First-principles data

With r2SCAN+rVV10, we obtain for an isolated Ti adatom on Hf(0001) (remark: this method missed its lab check on barriers; the slab's magnetism may be an artefact) a hopping diffusion barrier in the easiest direction of 0.125 eV.
With r2SCAN+rVV10, we obtain for a single Ga adatom on monolayer MoS₂ (remark: this method missed its lab check on barriers; the program warned about an electronic state; may depend on the cell and k-mesh) a hopping diffusion barrier in the easiest direction of 0.170 eV.
Calculations on an isolated Ga adatom on Ru(0001) with RPBE (remark: the same calculation in r2SCAN+rVV10 missed its lab check on barriers) yield a hopping diffusion barrier in the easiest direction of 0.124 eV.
With PBEsol, we obtain for a single Co adatom on Al(111) with Mo in a quarter of its top layer (remark: not checked against measurements; the adatom is metastable, as it's lower once it enters or rearranges the surface; the adatom is partly embedded, or the surface buckles under it; functionals disagree on its spin; the added element's arrangement is assumed) a hopping diffusion barrier in the easiest direction of 1.322 eV and a barrier for exchange with a surface atom of 0.218 eV.
With PBEsol, we obtain for Mn/Cu(111) (single adatom, 1.5% biaxial compression) (remark: not checked against measurements) a hopping diffusion barrier in the easiest direction of 0.026 eV.
With r2SCAN+rVV10, we obtain for a single V adatom on Rh(110) (remark: this method missed its lab check on barriers; the adatom is metastable, as it's lower once it enters or rearranges the surface; functionals disagree on its spin; the slab's magnetism may be an artefact) a hopping diffusion barrier in the easiest direction of 0.110 eV, a hopping diffusion barrier in the second easiest direction of 1.219 eV and a barrier for exchange with a surface atom of 0.190 eV.
Calculations on Hf_1 on clean MgO(100) with rev-vdW-DF2 (remark: the same calculation in r2SCAN+rVV10 missed its lab check on barriers; the program warned about an electronic state; assumes that the spin changes freely along the path) yield a hopping diffusion barrier in the easiest direction of 0.794 eV.
Calculations on a single Zn adatom on monolayer MoSe2 with r2SCAN+rVV10 (remark: this method missed its lab check on barriers) yield a hopping diffusion barrier in the easiest direction of 0.024 eV.
With PBEsol, we obtain for Mg_1 on clean AlN(101̄0) (remark: the same calculation in r2SCAN+rVV10 missed its lab check on barriers) a hopping diffusion barrier in the easiest direction of 0.122 eV and a hopping diffusion barrier in the second easiest direction of 0.867 eV.